Computed values

Q: What does RPBE give for InGa<sub>3</sub>N<sub>2</sub>As<sub>2</sub> [Pm, No. 6] (remark: doubtful: it includes the strain energy of another functional's geometry)?
A: The excess enthalpy over a mechanical mixture of Pmc21 In<sub>2</sub>NAs and Pmc21 Ga<sub>2</sub>NAs is 45.78 meV/atom.